Bi2Sb2S3Te3, isolated sheet / LAK / electron affinity: 4.34 eV
NaPdO6I (P312), (11-20) surface, 10.3 Å film / WC / electron affinity: 6.18 eV
indium sulfide InS (R-3m), isolated sheet, 4 layers / OFR2 / electron affinity: 4.64 eV
KCsSiH6 (F-43m), (110) surface, 8.6 Å film / HSE06 / electron affinity: 1.82 eV
Sc2Ge2Te5 (Cm), (010) surface, 5.8 Å film / PBEsol / electron affinity: 3.80 eV
CsSrBr3 (R3c), (11-20) surface, 12.5 Å film / SCAN+rVV10 / electron affinity: 2.05 eV
bismuth gallium oxide Bi3GaO6 (P21/c), (001) surface, 8.1 Å film / HSE06 / electron affinity: 2.31 eV
lithium yttrium fluoride LiYF4 (I41/a), (001) surface, 13.3 Å film / r²SCAN+SOC / electron affinity: 1.31 eV
Zn2CdSSe2 (I-4m2), (100) surface, 4.0 Å film / LDA / electron affinity: 3.41 eV
bismuth niobium oxide BiNbO4 (Cmc21), (110) surface, 3.8 Å film / MS2 / electron affinity: 3.85 eV
SrCaZn2Sn2 (P3m1), (11-20) surface, 4.7 Å film / PBEsol / electron affinity: 2.92 eV
francium potassium iodide FrKI2 (R-3m), (11-20) surface, 13.0 Å film / HSE06 / electron affinity: 1.64 eV
rubidium scandium mercury bromide RbScHgBr6 (P312), (11-20) surface, 10.6 Å film / HSE06 / electron affinity: 4.36 eV
WMo2S4Te2 (Cm), sheet, 1 layer / rVV10 / electron affinity: 4.00 eV
ScCuSe2, (110) film, about 11 Å thick (on the ordered crystal's own axes), with S for the outermost Se / HSE06 / electron affinity: 3.84 eV
KCrS2 (P-3m1), (10-10) surface, 12.4 Å film / r2SCAN / electron affinity: 3.13 eV
lanthanum oxide La2O3 (R-3c), (0001) surface, 7.7 Å film / HISS+SOC / electron affinity: 0.67 eV [lab value: La2O3 (P-3m1): electron affinity 1.9 eV]
calcium ruthenium oxide CaRuO3 (R-3c), (11-20) surface, 11.0 Å film / HSE06 (remark: doubtful) / electron affinity: 4.41 eV
intermetallic Ba2ZnSn (P21/m), (010) surface, 7.2 Å film / PBEsol / electron affinity: 1.84 eV
α-MgLiN (F-43m), (110) surface, 7.0 Å film / TASK / electron affinity: 1.10 eV
indium gallium aluminum oxide InGa2AlO6 (R-3), (11-20) surface, 5.2 Å film / PBEsol / electron affinity: 5.04 eV
lanthanum silver oxide LaAgO (P4/nmm), (100) surface, 6.0 Å film / PBEsol / electron affinity: 2.26 eV
potassium tantalum oxide KTaO3 (R-3), (11-20) surface, 10.9 Å film / HISS / electron affinity: 1.32 eV
wurtzite CdTe (P63mc), (10-10) surface, 7.9 Å film / PBE0@PBE / electron affinity: 3.37 eV [lab value: CdTe (zinc blende, F-43m): electron affinity 4.3 eV]